When Zr2RhZn in P4/mmm is calculated with r2SCAN, the spectral extent of optical hyperbolicity is 0.00 eV and the average interband dielectric loss factor ε″ over the 800–2500 nm band is 37.